Computed values

(1̄11) facet of monoclinic HfO₂ bearing 2.3 terminal and 2.3 bridging hydroxyl (OH) groups per square nanometer, reaction Hf(NMe2)4 → Hf(NMe2)3* + NMe2* (Hf(NMe2)4 = tetrakis(dimethylamido)hafnium) at a full inhibitor layer of (dimethylamino)trimethylsilane (bound by SiMe3(NMe2) + H* → SiC3H9* + C2H7N; 3.1 per nm²), 1.31 nm² supercell, gas pressure 10 Pa by transition-state theory on rev-vdW-DF2//r2SCAN+rVV10 (remark: not checked against measurements; from a constrained structure, not a true saddle; the final products' energy is unknown; with estimated vibrations) -> common logarithm of the net per-site reaction rate in s⁻¹ at 150 °C, competition from other reactions ignored -61.3, common logarithm of the net per-site reaction rate in s⁻¹ at 250 °C, competition from other reactions ignored -51.2, common logarithm of the net per-site reaction rate in s⁻¹ at 350 °C, competition from other reactions ignored -44.4
clean Ru(0001), tetrakis(dimethylamido)hafnium adsorbed on a full inhibitor layer of phenol (bound by phenol → C6H5O* + ½ H2; 2.5 per nm²), slab cell with a surface area of 1.57 nm² by rev-vdW-DF2//r2SCAN+rVV10 (remark: not checked against measurements) -> non-dissociative adsorption energy (negative if bound) -0.75 eV
bare TiN(100), reaction Mn(EtCp)2 → C14H17Mn* + H* (by C-H scission, on the surface's metal atoms; Mn(EtCp)2 = bis(ethylcyclopentadienyl)manganese), 1.16 nm² cell by r2SCAN+rVV10 (remark: crowded by its periodic images) -> C–H separation at the saddle point for the bond that breaks 1.69 angstrom, minimum possible magnitude of the transition state's imaginary frequency 223 1/cm
methylated amorphous SiO₂ with 2.8 × 10¹⁴ Si-CH₃/cm² and 1.4 × 10¹⁴ OH/cm² (SiOCH model), reaction O-H* + Ru(acac)2(CO)2 → O-Ru(acac)(CO)2* + Hacac (Ru(acac)2(CO)2 = bis(acetylacetonato)dicarbonylruthenium) at a full inhibitor layer of acetic acid (bound by AcOH + OH* → C2H3O2* + H2O; 0.7 per nm²), slab cell with a surface area of 1.45 nm² by r2SCAN+rVV10 (remark: not checked against measurements; from a constrained structure, not a true saddle; one patch of a glass that a learned potential made; the slab may have a lower form; the top may be a constrained point on the way into the layer) -> ΔETS (vs. separated reactants) 1.03 eV, shift of the transition-state energy by the inhibitor, inhibited less uninhibited surface, each at its best site 0.74 eV
clean W(110), reaction [C6H5O3P]H* + HfCl4 → [C6H5O3P]HfCl3* + HCl at a full inhibitor layer of phenylphosphonic acid (bound by PhPO3H2 → PC6H6O3* + ½ H2; 2.0 per nm²), slab cell with a surface area of 1.48 nm² by r2SCAN+rVV10 -> interatomic distance between the reacting hydrogen and chlorine atoms at the transition state 1.42 angstrom, interatomic distance between the reacting hafnium and oxygen atoms at the transition state 2.13 angstrom, interatomic distance between the reacting oxygen and hydrogen atoms at the transition state 1.45 angstrom, interatomic distance between the reacting hafnium and chlorine atoms at the transition state 2.81 angstrom
clean Cu(111), reaction HfCp(NMe2)3 → Hf(C5H5)(NMe2)2* + NMe2* (HfCp(NMe2)3 = (cyclopentadienyl)tris(dimethylamido)hafnium) at a full inhibitor layer of isopropanol (bound by iPrOH → C3H7O* + ½ H2; 3.4 per nm²), less one molecule per cell,, slab cell with a surface area of 1.48 nm² by r2SCAN+rVV10 (remark: the inhibitors move aside, over an unknown barrier) -> Bader partial charge on the reacting Cu atom in the transition-state structure 0.22 e, Bader partial charge on the reacting Hf atom in the transition-state structure 2.24 e, Bader partial charge on the reacting N atom in the transition-state structure -1.10 e